Simulation summary

PBEsol gives body-centered cubic strontium a bulk modulus B of 13 GPa. As measured, Sr (fcc, Fm-3m) has a bulk modulus of 11.61 GPa (298 K, annealed).